Computed values

Task: estimate the r2SCAN result for rhombohedral Hf3SrC2N2 [#166].
Answer: net moment 0.00 μB/atom

Task: estimate the r2SCAN result for AcTaO4 [Pnma].
Answer: net moment 0.00 μB/atom